At the r2SCAN+SOC level, cubic TaCu₃ (Fm3̄m, #225) shows a formation energy per atom of 0.1 eV/atom.
At the rev-vdW-DF2 level, monoclinic LiH₃O₂ (C2/m, #12) (+1.5% biaxial strain in the (001) plane) shows a strain energy of 0.336 meV per atom and a half-trace of the in-plane stress tensor (compression negative) of 0.826 GPa.
At the HSE06 hybrid DFT level, trigonal Ca₃Al₃Sn₂VO₁₄ (P321, #150) shows an E_onset (α = 10 μm⁻¹) of 3.681 eV, an optical reflectivity at a wavelength of 589 nm of 11.02 %, an index of refraction n for 589 nm light of 1.994, an optical extinction coefficient at a wavelength of 589 nm of 0.000, an index of refraction n for 193 nm light of 2.104 and an optical extinction coefficient at a wavelength of 193 nm of 0.742.
According to PET-OMat-S (machine-learned potential), rhombohedral Y₃InAlN₅ (R3m, #160) has a compression modulus of 162 GPa.
According to HSE12s, monoclinic Ru₇Al₃ (C2/m, #12) (on the lattice of Ru7Ga3) has a computed band gap of 0.0 eV.
According to GW (G₀W₀@r2SCAN), monoclinic Na₄NiPtSe₄ (Cm, #8) has a computed band gap of 1.5 eV.
At the rev-vdW-DF2 level, trigonal SiBi₄Te₇ (P3̄m1, #164) (-0.75% biaxial strain in the (0001) plane) shows a strain energy of 0.768 meV per atom and a half-trace of the in-plane stress tensor (compression negative) of -0.494 GPa.
At the DFT (PBEsol) level, cubic KTaO₃ (-1% biaxial strain in the (110) plane) shows an effective mass of electrons of 0.38 m_0. In the lab, unstrained KTaO3 (perovskite, Pm-3m) shows an electron mass of 0.8 m_e (density-of-states, Seebeck coefficient).